DFT results

* Mn$_5$Cu$_4$F$_{18}$ (space group C2): DFT (r2SCAN) calculated density 4.43 g/cc, decomposition energy ΔE$_d$ (compound minus competing phases) 31 meV/atom, atomization energy per atom 4.17 eV per atom
* CoF$_3$ (space group C2/c): r²SCAN+U calculated density 4.01 g/cc; vs expt.: CoF3 (hexagonal, R-3c): density = 3.88 g/cm³
* ZrSeS$_2$ (space group Pnma): DFT (r2SCAN) calculated density 4.32 g/cc, decomposition energy ΔE$_d$ (compound minus competing phases) -3 meV/atom, atomization energy per atom 4.90 eV per atom
* MgHfFe4 (space group F-43m): DFT (r2SCAN) calculated density 8.29 g/cc, decomposition energy ΔE$_d$ (compound minus competing phases) 96 meV/atom, atomization energy per atom 4.49 eV per atom, DOS at E$_F$ 1.23 per eV per atom
* FeCo3AlSi (space group Immm): DFT (r2SCAN) calculated density 7.22 g/cc, decomposition energy ΔE$_d$ (compound minus competing phases) -3 meV/atom, atomization energy per atom 4.98 eV per atom, DOS at E$_F$ 0.18 per eV per atom
* CoF$_4$ (space group I$\bar{4}$3m): DFT (r2SCAN) calculated density 2.85 g/cc, decomposition energy ΔE$_d$ (compound minus competing phases) 48 meV/atom, atomization energy per atom 3.41 eV per atom
* TcNaF$_6$ (space group R$\bar{3}$): DFT (r2SCAN) calculated density 3.29 g/cc, decomposition energy ΔE$_d$ (compound minus competing phases) -80 meV/atom, atomization energy per atom 4.13 eV per atom
* Na3Li2BO4 (space group C2/c): DFT (PBE) calculated density 2.51 g/cc, decomposition energy ΔE$_d$ (compound minus competing phases) 150 meV/atom, atomization energy per atom 4.30 eV per atom
* WF$_3$ (space group R$\bar{3}$): r²SCAN+U calculated density 6.82 g/cc, decomposition energy ΔE$_d$ (compound minus competing phases) 89 meV/atom
* CrTi2O5 (space group Cmmm): r²SCAN+U calculated density 3.72 g/cc, decomposition energy ΔE$_d$ (compound minus competing phases) 105 meV/atom
* cubic SrF2 (space group Fm-3m): r²SCAN+rVV10 calculated density 4.36 g/cc, atomization energy per atom 5.52 eV per atom; vs expt.: density = 4.24 g/cm³ (theoretical full density), cohesive energy = 368.3 kcal/mol
* RhNiF$_7$ (space group C2/m): r²SCAN+U calculated density 3.64 g/cc, decomposition energy ΔE$_d$ (compound minus competing phases) 28 meV/atom
* Cs4AuInSn3 (space group Cc): DFT (PBE) calculated density 4.90 g/cc, decomposition energy ΔE$_d$ (compound minus competing phases) -16 meV/atom, atomization energy per atom 2.30 eV per atom
* Ru2TaSi (space group I4/mmm): DFT (PBE) calculated density 11.81 g/cc, decomposition energy ΔE$_d$ (compound minus competing phases) -4 meV/atom, atomization energy per atom 7.05 eV per atom, DOS at E$_F$ 0.40 per eV per atom
* Hg3IBr5 (space group P31m): r²SCAN+rVV10 calculated density 6.82 g/cc, atomization energy per atom 1.72 eV per atom
* MoKN$_2$F$_4$ (space group Cm): r²SCAN+U calculated density 3.14 g/cc, decomposition energy ΔE$_d$ (compound minus competing phases) 214 meV/atom
* ThCI (space group C2/m): r²SCAN+rVV10 calculated density 7.69 g/cc, decomposition energy ΔE$_d$ (compound minus competing phases) -102 meV/atom, atomization energy per atom 6.20 eV per atom, DOS at E$_F$ 0.27 per eV per atom
* Al$_3$Fe$_2$Ti$_3$ (space group P4/mmm): DFT (PBE) calculated density 4.87 g/cc, atomization energy per atom 4.90 eV per atom, DOS at E$_F$ 0.67 per eV per atom
* NaMo6S8 (space group R-3): DFT (r2SCAN) calculated density 5.10 g/cc, decomposition energy ΔE$_d$ (compound minus competing phases) 6 meV/atom, atomization energy per atom 4.77 eV per atom, DOS at E$_F$ 0.56 per eV per atom
* Fe$_3$Y$_2$Si (space group P6$_3$/mmc): DFT (r2SCAN) calculated density 6.23 g/cc, decomposition energy ΔE$_d$ (compound minus competing phases) 88 meV/atom, atomization energy per atom 4.75 eV per atom, DOS at E$_F$ 0.12 per eV per atom
* PtYP (space group P6$_3$/mmc): DFT (PBE) calculated density 9.07 g/cc, decomposition energy ΔE$_d$ (compound minus competing phases) 10 meV/atom, atomization energy per atom 5.77 eV per atom, DOS at E$_F$ 0.46 per eV per atom
* Fe$_9$Ti$_7$Si$_2$ (space group R$\bar{3}$m): DFT (r2SCAN) calculated density 6.22 g/cc, decomposition energy ΔE$_d$ (compound minus competing phases) 45 meV/atom, atomization energy per atom 5.03 eV per atom, DOS at E$_F$ 0.51 per eV per atom
* PN$_2$H (space group P1): DFT (r2SCAN) calculated density 1.78 g/cc, atomization energy per atom 4.23 eV per atom
* YNiAs (space group F-43m): DFT (r2SCAN) calculated density 6.63 g/cc, decomposition energy ΔE$_d$ (compound minus competing phases) 180 meV/atom, atomization energy per atom 4.91 eV per atom